NpLi2Cs2S4 (C2/m, #12) by r²SCAN+rVV10 → nearest neighbours (Li–S) 2.41 Å, nearest neighbours (Np–S) 2.69 Å, nearest neighbours (Cs–S) 3.52 Å
Ga3Ni12Co (P4/mmm, #123) by r²SCAN → plasma frequency 3.78 eV, rms Fermi velocity 3.31 ×10⁵ m/s, resistivity times mean free path 13.6 ×10⁻¹⁶ Ω m², lowest plasma frequency 3.08 eV, highest plasma frequency 4.08 eV, resistivity times mean free path along best axis 11.6 ×10⁻¹⁶ Ω m²
Bi2Pt3S2 (I2_13, #199) by r²SCAN → field gradient Vzz (Bi) 40.0 ×10²¹ V/m², field gradient's asymmetry (Bi) 0.00, quadrupole coupling size (Bi) 408 MHz, highest NQR line (Bi) 68.0 MHz, field gradient Vzz (S) -3.46 ×10²¹ V/m², field gradient's asymmetry (S) 0.00
CrSc6O12 (R-3, #148) by r²SCAN → electron density of states mass 16 m_e, effective density of conduction states at 300 K 1.6e+21 per cm³, distance to the next conduction band 0.00 eV, hole mass 3.3 m_e, hole density of states mass 6.0 m_e, effective density of valence states at 300 K 3.7e+20 per cm³
Mg2Au2Sn (P4/mbm) by r²SCAN → width of hyperbolic range 0.00 eV, mean interband ε2 from 800 to 2500 nm 54
MnLaO4 (P2_1/c, #14) by r²SCAN+U shifted to the HSE06 gap → refractive index at long wavelengths 2.15, electronic permittivity 4.62, refractive index at 589 nm 2.24, birefringence at long wavelengths 0.166, birefringence at 589 nm 0.207, Abbe number 15
C6H8B2O4 (P-1, #2) by r²SCAN+rVV10 shifted to the HSE06 gap → onset of direct absorption at 1 per μm 4.19 eV, calculated onset above band gap 0.19 eV, onset of direct absorption at 10 per μm 4.39 eV, direct absorption at 589 nm 0.00 per μm, efficiency of an ideal solar cell 0.5 μm thick by direct absorption 0.0 %
InPt4P (P4/mmm, #123) by r²SCAN (remark: metallic, and in good metals electrons carry most of the heat) → bulk over shear modulus 3.57, longitudinal sound speed 4.10 km/s, transverse sound speed 1.85 km/s, mean sound speed 2.09 km/s, Debye temperature 240 K, minimum lattice thermal conductivity 0.65 W/(m K)
Bi3LaS6 (P2_1/m, #11) by r²SCAN + spin-orbit coupling → valence spin splitting 0.00 meV, valence spin splitting coefficient α 0.00 eV Å, conduction spin splitting 0.00 meV, conduction spin splitting coefficient α 0.00 eV Å
NaOsO4 (I41/a) by HSE06 → calculated band gap 1.65 eV
Y2S3 (P2_1/m, #11) by r²SCAN → formation energy -2.39 eV per atom
C5H5Br2N (Pca21) by HSE06 → calculated band gap 3.59 eV
GeNb2Se6 (C2/m) by r²SCAN+rVV10 → nearest neighbours (Nb–Se) 2.60 Å, nearest neighbours (Ge–Se) 2.66 Å
Ca10V6O25 (P-6) by HSE06 → calculated least direct gap 3.81 eV, calculated band gap with spin-orbit coupling 3.77 eV
Sr2IrIn3 (P63/mmc) by r²SCAN → states at the Fermi level per eV per atom of its element (Sr 4d) 0.34, states at the Fermi level per eV per atom of its element (Ir 5d) 0.49, states at the Fermi level per eV per atom of its element (In 5s) 0.031, states at the Fermi level per eV per atom of its element (In 5p) 0.42
Al2Rh3Mo (P4/mmm, #123) by r²SCAN → shear modulus 138 GPa, Young's modulus 348 GPa, Poisson ratio 0.26, density 9.32 g/cm³, hydrostatic bulk modulus 241 GPa, universal anisotropy index 0.16
C6H26N4O10S2 (P-1, #2) by r²SCAN+rVV10 → nearest neighbours (H–O) 0.98 Å, nearest neighbours (H–N) 1.03 Å, nearest neighbours (C–H) 1.09 Å, nearest neighbours (O–S) 1.47 Å
PrRuSn (Pnma) by r²SCAN → field gradient Vzz (Ru) 7.30 ×10²¹ V/m², field gradient's asymmetry (Ru) 0.31, quadrupole coupling size (Ru) 81.2 MHz, highest NQR line (Ru) 23.9 MHz, field gradient Vzz (Sn) 10.4 ×10²¹ V/m², field gradient's asymmetry (Sn) 0.70
Bi2Au2Sr (I4/mmm, #139) by r²SCAN+rVV10 → mean Bader basin volume (Sr) 21.3 Å³, mean Bader basin volume (Au) 29.1 Å³, mean Bader basin volume (Bi) 29.2 Å³
GaCo2Hf2 (Immm, #71) by r²SCAN → site moments (Hf) -0.08 μB, site moments (Co) 0.96 μB
BiAgLi2F6 (R3, #146) by r²SCAN → field gradient Vzz (Ag) 3.50 ×10²¹ V/m², field gradient's asymmetry (Ag) 0.00, field gradient Vzz (Bi) -14.5 ×10²¹ V/m², field gradient's asymmetry (Bi) 0.00, quadrupole coupling size (Bi) 148 MHz, highest NQR line (Bi) 24.7 MHz
Al2Hf4CN (P-3m1, #164) by r²SCAN → wavelength (dip in reflectance) 570 nm, reflectance (dip in reflectance) 44 %
C9H18ClNO2 (P2_1, #4) by r²SCAN+rVV10 → electron density of states mass 11 m_e, effective density of conduction states at 300 K 9.6e+20 per cm³, distance to the next conduction band 0.00 eV, hole mass 23 m_e, hole density of states mass 18 m_e, effective density of valence states at 300 K 1.9e+21 per cm³
In3SbS2 (Pmn2_1, #31) by r²SCAN+rVV10 → field gradient Vzz (Sb) 13.0 ×10²¹ V/m², field gradient's asymmetry (Sb) 0.00, quadrupole coupling size (Sb) 171 MHz, highest NQR line (Sb) 51.3 MHz